Simulation summary

An O atom (bonded to 1 In and 2 Zn; 3.51 Å from the defect) at an O vacancy (charge +2; the missing O was bonded to 1 Ga and 3 Zn; nearest metals Ga at 2.3 Å, Zn at 2.6 Å, Zn at 3.1 Å, Zn at 3.5 Å and Ga at 3.6 Å) in amorphous InGaZnO4 of low density (5.53 g/cm³) was studied in LAK on r²SCAN geometries (remark: such values missed their lab check; a learned potential made the glass), where its C_Q (e²qQ/h) of ¹⁷O equals 3.53 MHz.